gaseous MoCl2(CO)3⁻, doublet, anion of: tricarbonyldichloromolybdenum / ωB97X-D3(BJ) / Hirshfeld charge on the Mo atom: 0.32 e / least positive Hirshfeld charge on one Cl atom: -0.40 e / most positive Hirshfeld charge on one Cl atom: -0.38 e / least positive Hirshfeld charge on one carbonyl ligand: -0.21 e / most positive Hirshfeld charge on one carbonyl ligand: -0.15 e / Hirshfeld spin population on the Mo atom: 0.56